Compound, System, Functional, Remark, Result
tetragonal P4mm PbTiO3(001) slab between two Co-terminated CoAl(001) contacts held at the same potential, "16 cation layers, TiO2 below, PbO above, CsCl-type CoAl lattice-matched to the film, abrupt interfaces, monodomain", RPBE on r²SCAN+rVV10 geometries, "not checked against measurements; carriers spilled into the film in r2SCAN+rVV10, so barriers and fields reflect a pinned band edge, not the interface; sensitive to spin", difference in electron barrier height averaged over both contacts (upward minus downward polarisation) 0.16 eV
short-circuited Rh(111)/Hf0.5Zr0.5O2(111)/Rh(111) capacitor with the film in the ferroelectric Pca2_1 phase, "6 cation planes thick, ordered alloy, fcc Rh strained to fit the film, abrupt single-domain model, polarization counted from cubic fluorite, with 1/2 H added for each outermost cation at its top interface", TASK on r²SCAN+rVV10 geometries, not checked against measurements, difference in electron barrier height averaged over both contacts (upward minus downward polarisation) -0.07 eV
a shorted capacitor of polar (Pca21) Hf0.5Zr0.5O2 (001) on Ti-ended TiN(111) and under Mo(110), "8 cation planes thick, ordered alloy, rock-salt TiN and bcc Mo strained to fit the film, abrupt single-domain model, polarization counted from cubic fluorite", PBEsol on r²SCAN+rVV10 geometries, not checked against measurements, difference in electron barrier height averaged over both contacts (upward minus downward polarisation) 0.34 eV; energy difference between polarization states (up minus down) -0.48 J/m^2
short-circuited TiN(111)/Al0.67Sc0.33N(0001)/TiN(111) capacitor with a wurtzite film and Ti-terminated electrodes, "8 cation planes thick, ordered alloy with zigzag chains of the rarer cation, rock-salt TiN strained to fit the film, abrupt single-domain model, with Ru in place of the metal of the electrode's first plane at its top interface", TASK on r²SCAN+rVV10 geometries, not checked against measurements; the electrode is strained by up to 5.6%; an electrode reconstructed, difference in electron barrier height averaged over both contacts (upward minus downward polarisation) -0.55 eV
zero-bias MIM junction of FE ZrO2(001) (Pca2_1) with Mo(110) on both sides, "8 cation planes thick, bcc Mo strained to fit the film, abrupt single-domain model, polarization counted from cubic fluorite, with 1/2 O removed and 1/2 N added for each outermost cation at its top interface", TASK on r²SCAN+rVV10 geometries, not checked against measurements, difference in electron barrier height averaged over both contacts (upward minus downward polarisation) -0.44 eV
short-circuited Pt(111)/Hf0.5Zr0.5O2(111)/Pt(111) capacitor with the film in the ferroelectric Pca2_1 phase, "6 cation planes thick, ordered alloy, fcc Pt strained to fit the film, abrupt single-domain model, polarization counted from cubic fluorite, with 1/2 O removed and 1/2 N added for each outermost cation at its top interface", PBEsol on r²SCAN+rVV10 geometries, not checked against measurements; an electrode reconstructed, difference in electron barrier height averaged over both contacts (upward minus downward polarisation) 0.09 eV
shorted capacitor of polar (Pca21) Hf0.5Zr0.5O2 (001) on Ti-ended TiN(111) and under Nb-ended NbN(111), "8 cation planes thick, ordered alloy, rock-salt TiN and rock-salt NbN strained to fit the film, abrupt single-domain model, polarization counted from cubic fluorite", r²SCAN+rVV10, not checked against measurements; an electrode reconstructed; electrons in the film probably pin an interface's barrier, difference in electron barrier height averaged over both contacts (upward minus downward polarisation) -0.11 eV
FE Hf0.5Zr0.5O2(001) (Pca2_1) between Si-terminated CoSi2(001) plates with no voltage across them, "8 cation planes thick, ordered alloy, fluorite-type CoSi2 strained to fit the film, abrupt single-domain model, polarization counted from cubic fluorite, with 1/2 O added for each outermost cation at its top interface", RPBE on r²SCAN+rVV10 geometries, not checked against measurements; the electrode is strained by up to 5.1%, difference in electron barrier height averaged over both contacts (upward minus downward polarisation) -0.80 eV; energy difference between polarization states (up minus down) 0.04 J/m^2
a shorted capacitor of wurtzite Al0.67Sc0.33N (0001) between Mo(110) electrodes, "8 cation planes thick, ordered alloy with zigzag chains of the rarer cation, bcc Mo strained to fit the film, abrupt single-domain model, with Hf in place of all the outermost cations at its top interface", LDA on r²SCAN+rVV10 geometries, not checked against measurements, difference in electron barrier height averaged over both contacts (upward minus downward polarisation) -0.24 eV; energy difference between polarization states (up minus down) -1.02 J/m^2